MgTiPdAu (F-43m); r2SCAN meta-GGA; heat of formation -0.55 eV per atom
La4Cu6MgS10 (P-1); r2SCAN meta-GGA; heat of formation -1.49 eV per atom
CH5S (Cc); r²SCAN+rVV10; heat of formation -0.17 eV per atom
NiPtZn3Sn2 (P63/mmc); r2SCAN meta-GGA; heat of formation -0.33 eV per atom
Hf4Zr2Ga3N3 (C2/c); r2SCAN meta-GGA; heat of formation -1.24 eV per atom
Sr2Pt4CuP3 (P-4m2); r2SCAN meta-GGA; heat of formation -0.85 eV per atom
Sc3SiC3 (Cmcm); r2SCAN meta-GGA; heat of formation -0.61 eV per atom
K2B4O7 (P-1); r2SCAN meta-GGA; heat of formation -2.57 eV per atom [experiment: K2B4O7 (phase not stated): formation enthalpy = -796.9 kcal/mol (polycrystal, 298 K, solution calorimetry)]
MgTiSiO5 (Cc); r2SCAN meta-GGA; heat of formation -3.10 eV per atom
K2Tm(CO3)(PO4) (P21/m); r2SCAN meta-GGA; heat of formation -2.59 eV per atom
TiAgB (R-3m); r2SCAN meta-GGA; heat of formation -0.51 eV per atom
RhTe6Cl3 (R-3c); r²SCAN+rVV10; heat of formation -0.49 eV per atom